Within PET-OMat-S (machine-learned potential), ordered Sc0.5Ga0.375Al0.125N in P3m1 is found to have a ΔH_f of -1.18 eV atom⁻¹.
WSnS3Te in P-6m2 was studied in DFT (LDA) (remark: doubtful: it includes the strain energy of another functional's geometry), where its ΔH_f equals -0.46 eV atom⁻¹.